Simulation summary

With r2SCAN on HSE06 geometries, we obtain for the Ga_As–Ga_As pair in cubic GaAs (charge +1, spin 1/2, about Cs symmetry, nucleus: Ga with 3 As at 2.44 to 2.46 Å and 1 Ga at 2.56 Å, 2.56 Å from the atom with the most spin, mean of 2 alike) (remark: the ground state is unsure) a spin density integrated over the atom's Voronoi cell of 0.129 electrons.

Calculations on the Zr_Hf–Ti_Hf pair in o-HfO2 (space group Pca21, No. 29) (charge +1, spin 1/2, about C1 symmetry, nucleus: Hf with 7 O at 2.03 to 2.26 Å, 2.26 Å from the atom with the most spin) with PBEsol on HSE06 geometries (remark: a lower, rearranged state exists; the electron may be partly the host's own) yield a spin density integrated over the atom's Voronoi cell of -0.004 electrons.